Calculated properties

crystal, space group, functional, bulk modulus B [GPa]
Y2Co2RhSn, C2/m, DFT (PBEsol), 127
rhombohedral MgScSe2 (magnesium scandium selenide), No. 166, hybrid DFT (HSE06), 75
cubic Hf-Nb-Cr compound HfNbCr4, No. 216, hybrid DFT (HSE06), 238
cubic Ba-Ca-Ag-Bi compound BaCaAgBi, No. 216, DFT (PBEsol), 36